We ran LAK with a full core hole on r2SCAN geometries on an O atom (neighbours Zn at 1.95 Å (which has 4 O), Ga at 1.97 Å (4 O), Zn at 2.02 Å (4 O), Zn at 2.18 Å (5 O)) in InGaZnO4 (amorphous, quench rate = 3 K/ps) (defect-free, quenched sample 2, 1 eV broadening, energy scale calibrated to ZnO's measured peak) (remark: not checked against measurements; a learned potential made the glass) and found that its σ_peak (O K-edge absorption, 1st of 3 peaks) is 1.08 Mb, its O K-edge XAS intensity at the top of peak 2 of 3 (as a cross section) is 1.07 Mb and its absolute height of the 3rd of 3 oxygen K-edge absorption peaks is 0.34 Mb.